DFT results

* tin-doped HfO2, monoclinic P21/c polymorph, 6.25% cation-site doping, clamped to the polar phase's (111) plane at 0% biaxial strain, in its own lowest orientation, one quasi-random Hf30Sn2O64 cell: r2SCAN+rVV10 (remark: the monoclinic phase is strongly distorted) ρ 9.834 g/cm^3, effective polar phonon frequency ω_eff 276 cm-1
* solid BF3, molecular crystal, space group P-1, 8 formula units per primitive cell: rev-vdW-DF2 mass density 1.980 g/cm^3, lowest optical phonon frequency at q = 0 7 cm-1
* intermetallic TiAl (P4/mmm, #123), randomly distributed Al vacancies, 11.8 per 100 lattice sites, or 24% of the Al sites: GGA-PBEsol (remark: the lattice partly rebuilt itself on relaxing; a cell changed shape, which a film might not allow) mass density 3.92 g/cm^3, relative volume difference from the pristine crystal with the same number of sites (uncertain by 0.5 percentage points or more) -8.1 %
* HfO2 in the tetragonal P42/nmc structure with Sr replacing 6.25% of the cations, charge-balanced by vacancies on 3.12% of the O sites, clamped to the polar phase's (111) plane at +2% biaxial strain, in its own lowest orientation, one quasi-random Hf30Sr2O62 cell: r2SCAN+rVV10 (remark: the tetragonal cell is distorted, and is tetragonal only on average) ρ 9.941 g/cm^3, effective polar phonon frequency ω_eff 249 cm-1
* polar orthorhombic (Pca21) ZrO2 with Ga on 3.12% of the cation sites and F on 1.56% of the anion sites, stress-free, one quasi-random Zr31GaO63F cell: r2SCAN+rVV10 ρ 6.014 g/cm^3, effective polar phonon frequency ω_eff 303 cm-1
* ZrO2 in the tetragonal P42/nmc structure with Mg replacing 9.38% of the cations, charge-balanced by vacancies on 4.69% of the O sites, stress-free, one quasi-random Zr29Mg3O61 cell: r2SCAN+rVV10 ρ 5.808 g/cm^3, effective polar phonon frequency ω_eff 236 cm-1
* P21/c-phase HfO2 doped with tin (3.12% of cations) and containing uncompensated oxygen vacancies (1.56% of oxygen sites), stress-free, one quasi-random Hf31SnO63 cell: r2SCAN+rVV10 ρ 10.110 g/cm^3, effective polar phonon frequency ω_eff 338 cm-1
* monoclinic P21/c ZrO2 with 9.38% cation-site Co doping and 4.69% of O sites vacant for charge compensation, stress-free, one quasi-random Zr29Co3O61 cell: r2SCAN+rVV10 ρ 5.673 g/cm^3, effective polar phonon frequency ω_eff 346 cm-1
* tetragonal P42/nmc phase of ZrO2 with Sn on 3.12% of the cation sublattice and charge-uncompensated vacancies on 1.56% of the O sublattice, stress-free, one quasi-random Zr31SnO63 cell: r2SCAN+rVV10 ρ 6.099 g/cm^3, effective polar phonon frequency ω_eff 212 cm-1
* P42/nmc tetragonal HfO2 containing 3.12% tin on the metal sites, stress-free, one quasi-random Hf31SnO64 cell: r2SCAN+rVV10 ρ 10.490 g/cm^3, effective polar phonon frequency ω_eff 137 cm-1
* Hf0.5Zr0.5O2 in the tetragonal P42/nmc structure with Al replacing 6.25% of the cations, charge-balanced by vacancies on 1.56% of the O sites, stress-free, one quasi-random Hf15Zr15Al2O63 cell: r2SCAN+rVV10 (remark: the tetragonal cell is distorted, and is tetragonal only on average) ρ 8.018 g/cm^3
* amorphous ScSi, melt-quenched: GGA-PBEsol (remark: a learned potential made the glass) ρ 3.31 g/cm^3, volume change from the Cmcm crystal with as many atoms (uncertain by 0.5 points or more) 3.7 %
* intermetallic CuAl2 (I4/mcm, #140), O atoms randomly occupying interstitial sites, 2.9 per 100 lattice sites: GGA-PBEsol mass density 4.50 g/cm^3, relative volume difference from the pristine crystal with the same number of sites (uncertain by 0.5 percentage points or more) 1.2 %
* monoclinic (P21/c) ZrO2 with Al on 6.25% of the cation sites and compensating vacancies on 1.56% of the O sites, clamped to the polar phase's (001) plane at -3% biaxial strain, in its own lowest orientation, one quasi-random Zr30Al2O63 cell: r2SCAN+rVV10 ρ 5.884 g/cm^3, effective polar phonon frequency ω_eff 366 cm-1
* Mg-substituted polar orthorhombic ZrO2 with Mg on 6.25% of cation sites and 3.12% of the O sites vacant to compensate it, (111) film at 0% biaxial strain, one quasi-random Zr30Mg2O62 cell: r2SCAN+rVV10 ρ 5.819 g/cm^3, effective polar phonon frequency ω_eff 266 cm-1
* ZrO2 in the tetragonal P42/nmc structure with Zn replacing 3.12% of the cations, charge-balanced by vacancies on 1.56% of the O sites, stress-free, one quasi-random Zr31ZnO63 cell: r2SCAN+rVV10 ρ 6.036 g/cm^3, effective polar phonon frequency ω_eff 213 cm-1
* Y+Ta co-substituted Hf0.5Zr0.5O2 with the tetragonal P42/nmc structure (cation-site fractions: 3.12% Y, 3.12% Ta), stress-free, one quasi-random Hf15Zr15YTaO64 cell: r2SCAN+rVV10 ρ 8.301 g/cm^3, effective polar phonon frequency ω_eff 141 cm-1
* Cd-substituted polar orthorhombic ZrO2 with Cd on 9.38% of cation sites and 4.69% of the O sites vacant to compensate it, stress-free, one quasi-random Zr29Cd3O61 cell: r2SCAN+rVV10 (remark: the polar phase is strongly distorted) ρ 6.003 g/cm^3, effective polar phonon frequency ω_eff 250 cm-1
* solid Fe(C8H7F3NOS)2(OtBu) (C8H7F3NOS has SMILES Cc1nc(C=C([O-])C(F)(F)F)sc1C), molecular crystal, space group P-1, 2 formula units per primitive cell: rev-vdW-DF2 mass density 1.685 g/cm^3
* wurtzite AlN with Lu on 33.3% of the cation sites, (0001) film at +2% biaxial strain, one quasi-random Al32Lu16N48 cell: r2SCAN+rVV10 ρ 6.081 g/cm^3, effective frequency of polar phonons polarised perpendicular to c 557 cm-1, effective polar phonon frequency along c 449 cm-1
* monoclinic P21/c HfO2 with 3.12% cation-site Sr doping and 1.56% of O sites vacant for charge compensation, clamped to the polar phase's (001) plane at +1% biaxial strain, in its own lowest orientation, one quasi-random Hf31SrO63 cell: r2SCAN+rVV10 ρ 9.929 g/cm^3, effective polar phonon frequency ω_eff 330 cm-1
* tetragonal HfO2 in P42/nmc with La at 6.25% of the cation sites, compensating O vacancies at 1.56% and non-compensating O vacancies at 3.12% of the O sites, stress-free, one quasi-random Hf30La2O61 cell: r2SCAN+rVV10 (remark: the tetragonal cell is distorted, and is tetragonal only on average) ρ 10.230 g/cm^3, effective polar phonon frequency ω_eff 240 cm-1
* CoSi2 (Fm-3m), randomly placed interstitial O atoms, 12.1 per 100 lattice sites: GGA-PBEsol mass density 4.86 g/cm^3, relative volume difference from the pristine crystal with the same number of sites (uncertain by 0.5 percentage points or more) 10.1 %
* intermetallic RhAl (Pm-3m, #221), randomly distributed Al vacancies, 2.8 per 100 lattice sites, or 6% of the Al sites: GGA-PBEsol mass density 8.22 g/cm^3, relative volume difference from the pristine crystal with the same number of sites (uncertain by 0.5 percentage points or more) -1.1 %